Computed values

L12 Fe3Ga ((001) plane strained biaxially by -2%) was studied in DFT-PBEsol, where its total magnetic moment per atom equals 1.70 μB per atom.
TaZrCrRu [P4mm] was studied in BEEF-vdW, where its total magnetic moment per atom equals 0.15 μB per atom.
Within hybrid DFT (HSE06), SrPdMnGe2 [F222] is found to have a total magnetic moment per atom of 0.83 μB per atom.
Within WC, GdSnN [P4/nmm] (external pressure of 2 GPa) is found to have a total magnetic moment per atom of 2.19 μB per atom.
Within r2SCAN+rVV10, MnCo4Pd [P2/m] is found to have a total magnetic moment per atom of 1.92 μB per atom.
Within DFT-PBEsol, MoHgInF6 [P312] is found to have a total magnetic moment per atom of 0.11 μB per atom.
BaNi3O4 [Cmmm] (same cell size and shape as BaCu3O4) was studied in DFT-PBEsol, where its total magnetic moment per atom equals 0.25 μB per atom.
Within DFT-PBEsol, YMnCo4 [F-43m] is found to have a total magnetic moment per atom of 1.56 μB per atom.
Ti3Ir2CoAl3 [P-62m] was studied in TM, where its total magnetic moment per atom equals 0.04 μB per atom.
Er2SbO2 [I4/mmm] was studied in DFT-PBEsol, where its total magnetic moment per atom equals 1.14 μB per atom.
Ni2CuZn [C2/m] (same cell size and shape as Ir2CuZn) was studied in AM05, where its total magnetic moment per atom equals 0.00 μB per atom.
Within r2SCAN+D3(BJ), Mg2Sc2MoWO8 [C2/m] (remark: not the ground state; doubtful: a reported test of magnetic order or of stability may not show what is said of it) is found to have a total magnetic moment per atom of 0.00 μB per atom.
Within rMGGAC, CaMn3O6 [R3] is found to have a total magnetic moment per atom of 0.10 μB per atom.
CrMo2Ru6Si3 [Immm] was studied in DFT (LDA), where its total magnetic moment per atom equals 0.19 μB per atom.
Ba3NiO4 [R-3c] (+1.2% uniaxial strain along [11-20]) was studied in hybrid DFT (HSE06), where its total magnetic moment per atom equals 0.25 μB per atom.
Within HISS, HfVBr6 [P-31m] is found to have a total magnetic moment per atom of 0.00 μB per atom.